When MnAlSi (I4mm) is calculated with r2SCAN with HSE06 band edges, the Fermi-level limit for hole doping measured upward from the top of the valence band is 0.86 eV and the depth of the n-type pinning level below EC is 0.55 eV.
When Sr3P6O6N8 (P-3, no. 147) is calculated with r2SCAN with HSE06 band edges, the Fermi-level limit for hole doping measured upward from the top of the valence band is 1.42 eV.
When ScNbO4 (Pnc2, no. 30) is calculated with r2SCAN with HSE06 band edges (remark: only lower bounds), the Fermi-level limit for hole doping measured upward from the top of the valence band is 2.18 eV and the depth of the n-type pinning level below EC is 0.47 eV.
We ran r2SCAN with HSE06 band edges on Hf3O3N2 (Cmcm, no. 63) and found that its Fermi-level limit for hole doping measured upward from the top of the valence band is 2.28 eV and its depth of the n-type pinning level below EC is 1.96 eV.
When Ba3(BO3)As (P63/mmc, no. 194) is calculated with r2SCAN with HSE06 band edges, the Fermi-level limit for hole doping measured upward from the top of the valence band is -0.45 eV and the depth of the n-type pinning level below EC is -0.16 eV.
We ran r2SCAN with HSE06 band edges on SrAl2GeO6 (C2/c, no. 15) (remark: only lower bounds) and found that its Fermi-level limit for hole doping measured upward from the top of the valence band is 2.23 eV and its depth of the n-type pinning level below EC is 1.14 eV.
When corundum-type Mg4Nb2O9 is calculated with r2SCAN with HSE06 band edges (remark: only lower bounds), the Fermi-level limit for hole doping measured upward from the top of the valence band is 1.89 eV and the depth of the n-type pinning level below EC is 0.37 eV.
When Hf2ON2 (P1, no. 1) is calculated with r2SCAN with HSE06 band edges, the Fermi-level limit for hole doping measured upward from the top of the valence band is 1.85 eV and the depth of the n-type pinning level below EC is 1.05 eV.